| Compound | System | Method | Remark | σ_ion (total, electron impact, 20 eV) [Å²] | σ_ion (total, electron impact, 30 eV) [Å²] | σ_ion (total, electron impact, 50 eV) [Å²] | σ_ion (total, electron impact, 70 eV) [Å²] | σ_ion (total, electron impact, 100 eV) [Å²] | σ_ion (total, electron impact, 200 eV) [Å²] |
|---|---|---|---|---|---|---|---|---|---|
| gaseous F2 | name: fluorine | binary-encounter-Bethe (BEB) theory on Hartree-Fock orbitals with an ωB97M-V threshold | not checked against measurements | 0.186 | 0.839 | 1.70 | 2.12 | 2.37 | 2.29 |
| gaseous MoF6 | name: molybdenum hexafluoride | binary-encounter-Bethe (BEB) theory on Hartree-Fock orbitals with an ωB97M-V threshold | not checked against measurements; Hartree-Fock's electronic state may differ from DFT's | 0.420 | 2.89 | 6.05 | 7.59 | 8.52 | 8.26 |
| gaseous BiF5 | name: bismuth pentafluoride | binary-encounter-Bethe (BEB) theory on Hartree-Fock orbitals with an ωB97M-V threshold | not checked against measurements | 0.354 | 2.64 | 5.39 | 6.68 | 7.37 | 6.97 |